Computed values

With r2SCAN+rVV10, we obtain for the reaction TaCl5 → TaCl4* + Cl* (dissociative adsorption) on pristine Cu(111) surface (0.88 nm² slab cell) a TS bond length of the Ta–Cl bond that is cleaved of 3.08 Å and a lower bound on ν‡ (imaginary mode, absolute value) of 92 cm-1.